First-principles data

At the HSE06 level, MnN (I4/mmm) shows a DOS within ~0.4 eV of E_F of 0.183 states/eV per atom and a largest local spin magnetic moment μ_spin of 3.740 μ_B. Experimentally, MnN (θ, tetragonally distorted rocksalt, I4/mmm) has an ordered moment of 3.3 μB (for Mn, 298 K, neutron powder diffraction). At the PBEsol level, Al9Ag2Cu4 (C2) shows a DOS within ~0.4 eV of E_F of 0.318 states/eV per atom.